First-principles data

## a-SiOCN containing 11 at.% H (Si40O40N18C10H14 cell), reaction Si-C + H2O → Si-OH + H-C of one molecule with one Si-C bond, one typical site, d(Si–C) = 1.88 Å, ∠Si–C–X = 106°, 106° and 129° to this bond, attacked Si coordination 2 O + 1 N + 1 C, leaving C coordination 2 H + 2 Si
r²SCAN+rVV10 results
remark: this method missed its lab check on reaction energies; the glass is a bond-switching model
reaction energy (from the free gas and the empty glass, negative if favourable): 0.08 eV

## the gas-phase dissociative electron attachment e⁻ + Rh(CO)(CNMe) → Rh(CO) + CNMe⁻ (as loosely held pieces), CNMe: methyl isocyanide
PBE0-D3(BJ)//ωB97X-D3(BJ) results
remark: not checked against measurements
thermochemical threshold energy at 0 K: 2.19 eV

## amorphous HfO2 film surface with an areal OH density of 6.7/nm², reaction O-H* + HfCpCl3 → O-HfCl3* + CpH (HfCpCl3 = trichloro(cyclopentadienyl)hafnium), A = 1.19 nm² per cell
r²SCAN+rVV10 results
remark: not checked against measurements; one patch of a glass that a learned potential made
reaction energy (from the separated reactants to the adsorbed products): -1.73 eV
reaction energy (from the separated reactants to the separated products): -1.42 eV
desorption energy of the gaseous product: 0.31 eV

## TiO2:N (anatase, 2 N in place of O plus 1 vacant O site per 16 f.u.), lowest-energy config. found, stress = 0, SG Pm, ideal anatase axes a ≤ b
PBEsol on r²SCAN+rVV10 geometries results
remark: not checked against measurements
mean Born effective charge of Ti along a: 6.29 e
mean Born effective charge of Ti along b: 5.98 e
mean Born effective charge of Ti along c: 5.63 e
mean Born effective charge of O along a: -3.41 e
mean Born effective charge of O along b: -2.94 e
mean Born effective charge of O along c: -2.88 e